DFT results

Compound & Space group & Case & Method & Remark & Result \\
\hline
GeSi$_5$N$_8$ & I-4 & +3% biaxial strain in the (100) plane & DFT-r2SCAN & - & total energy per atom referenced to zero strain 21.19 meV per atom; ⟨σ$_∥$⟩ (tension positive) 11.54 GPa \\
MgGa2SiO6 & P-6m2 & at 3 GPa & GW (G₀W₀@PBEsol) & - & calculated minimum vertical band gap 2.434 eV \\
CsPbCl2I & Pmmm & - & DFT (LDA) & doubtful: it includes the strain energy of another functional's geometry & formation enthalpy -1.47 eV per atom \\
NaLaBiI & P4/mmm & - & DFT (LDA) & - & cell volume per atom 33.3 A^3/atom \\